Simulation summary

Mg4NiRhCo2Sb4 (I222) was studied in r²SCAN, where its formation energy equals -0.36 eV/atom.

Ag substituting for Rh in ScRh2Pt (P4/mmm) (6.25% Ag) was studied in OFR2, where its density of states within about 0.4 eV of the Fermi level equals 0.873 states/eV per atom.

The (11-20) surface of barium metatantalate (P-31m) (8.0 Å film) was studied in BEEF-vdW, where its computed smallest direct gap equals 4.179 eV. As measured, bulk BaTa2O6 (tetragonal, P4/mbm) has a band gap of 3.8 eV.

Within HSE06, a Ge_As center (next to 6 Zr) in HfZr3Sb2As2 (P3m1) (1 in 8) is found to have a density of states within about 0.4 eV of the Fermi level of 0.278 states/eV per atom.

A neutral V_Nb center in Nb2BGe (P63/mmc) (32-atom cell, from the pure elements) was studied in PBEsol (remark: doubtful), where its formation energy equals 4.85 eV.

VAu7Cu8 (Fmmm) (close pair) was studied in LDA (remark: doubtful: it includes the strain energy of another functional's geometry), where its interaction energy of the pair (negative for attraction) equals -0.177 eV.

A neutral V_O center (site 2 of 4) in Sc2TaNbO8 (C2) (24-atom cell) was studied in sX-LDA, where its computed widest gap near the Fermi level equals 3.429 eV and its computed gap between filled and empty levels equals 1.237 eV.

Within PBEsol, the (11-20) surface of YScCS (R3m) (8.9 Å film) is found to have a surface energy of 1.82 J/m2.

Within r²SCAN, a Si_Ga center in In2GaAl3As6 (P1) (1 in 4) (remark: doubtful) is found to have a substitution energy of 1.69 eV.

Within PBEsol, the (110) surface of TiNbVSn (F-43m) (6.8 Å film) is found to have a surface energy of 1.98 J/m2.

Rh8Pd (I4/mmm) was studied in PET-OMat-S (machine-learned potential), where its bulk modulus equals 234 GPa.

RbMnSe2 (I-4m2) was studied in vdW-DF-cx, where its density of states within about 0.2 eV of the Fermi level equals 0.456 states/eV per atom, its mean Fermi velocity equals 3.165 10⁵ m/s, its spin polarisation near the Fermi level equals 100 % and its largest spin moment on one atom equals 3.755 μB.

Within PBEsol, the (100) surface of RuIr2Cu2Al4 (I-4m2) (6.1 Å film) is found to have a work function of 4.38 eV.

Within HSE06, the (11-20) surface of Y2LuScO6 (P-6m2) (5.4 Å film) is found to have an ionization potential of 5.25 eV.

Within HSE12s, a neutral V_P center (next to 3 Cu) in Sr2CoCuP2 (P-6m2) (24-atom cell) (remark: doubtful: the run may have ended in a false, metastable or unconverged electronic or spin state) is found to have a density of states within about 0.4 eV of the Fermi level of 0.307 states/eV per atom, a spin polarisation near the Fermi level of -26.83 %, a net spin moment of the cell of 7.371 μB and a largest spin moment on one atom of 2.163 μB.

The (100) surface of HfTaNb (I4mm) (6.7 Å film) was studied in r²SCAN, where its density of states within about 0.2 eV of the Fermi level equals 1.233 states/eV per atom.

Within LDA, the (100) surface of TaWO4 (Pmn21) (5.5 Å film) is found to have an ionization potential of 4.61 eV.

Within LDA, Co3Cu3Al8 (P-1) is found to have a density of states within about 0.4 eV of the Fermi level of 0.372 states/eV per atom.

Within optPBE-vdW, a Co_Pd center in BaCa3Pd (I4mm) (1 in 5) (remark: doubtful: it includes the strain energy of another functional's geometry) is found to have a substitution energy of 2.01 eV.

The (10-10) surface of Ta2Ni3Al (P63/mmc) (12.6 Å film) was studied in r²SCAN, where its density of states within about 0.2 eV of the Fermi level equals 1.226 states/eV per atom.

Within PBEsol, a thin film exposing the (11-20) face of Ta2VC2 (about 9 Å thick (on the ordered crystal's own axes)) is found to have a lattice constant a of 5.310 Å, a lattice constant b of 7.387 Å, a mean distance to the nearest neighbour of 2.058 Å and a height between the outermost atoms of 7.646 Å.

Within LDA, the (110) surface of BaCa4Zn (P4/mmm) (10.8 Å film) is found to have a computed band gap of 0.00 eV.

Ti2Mo8Ge3Si3 (P1) was studied in r²SCAN, where its lattice constant a equals 4.918 Å, its lattice constant b equals 7.325 Å and its lattice constant c equals 7.340 Å.

A neutral v_C center (site 3 of 4) in Ta7VC8 (P-1) (32-atom cell) was studied in r²SCAN, where its density of states within about 0.4 eV of the Fermi level equals 0.348 states/eV per atom.

The (100) surface of CsCu5Se3 (Pmma) (5.0 Å film) was studied in PBEsol, where its surface energy equals 0.48 J/m2.

Within HSE06, a neutral B interstitial in Sc5Ir6Sn (C2/m) (24-atom cell, from the pure elements) (remark: doubtful: it includes the strain energy of another functional's geometry) is found to have a formation energy of 2.04 eV.

Within r²SCAN, the (010) surface of Rb2AgTaS4 (Fddd) (16.9 Å film) is found to have a surface energy of 0.24 J/m2.

Within HSE06, a neutral V_P center (site 1 of 4) in GaAl7P4As4 (P1) (32-atom cell) is found to have a computed widest gap near the Fermi level of 0.839 eV and a computed gap between filled and empty levels of 0.000 eV.

Within HSE06, a neutral V_O center (site 5 of 8) in Cd3Ga2GeO8 (Cm) (28-atom cell, from the pure elements) (remark: doubtful: it includes the strain energy of another functional's geometry) is found to have a formation energy of 2.73 eV.

The (10-10) surface of Pd2AuCuSn4 (P-3m1) (10.7 Å film) was studied in r²SCAN, where its surface energy equals 0.89 J/m2.

Within HISS, a Ge_Si center in V2SiO5 (I41/amd) (1 in 4) is found to have a computed widest gap near the Fermi level of 3.712 eV, a computed gap between filled and empty levels of 3.712 eV, a net spin moment of the cell of 16 μB and a largest spin moment on one atom of 1.673 μB.

Within r²SCAN, an isolated sheet of Hf2ZrS4Se2 (C2) (1 layer) is found to have a hole mass (harmonic mean over directions) of 0.253 m_e.